Calculated properties

Q: What does B3LYP-D4/C-PCM give for the third transition state in the aqueous cleavage of the Ge-Si bond of Ge(OH)3-SiH3 (a cluster model of SiGe) by water (helped by NH3) (3 further explicit waters, etchant at 1 mol/L, associative path; at this point: H transfer)?
A: The interatomic distance r(Ge-Si) for the bond to the departing group is 4.193 Å and the imaginary frequency (absolute value) is 968 cm^-1.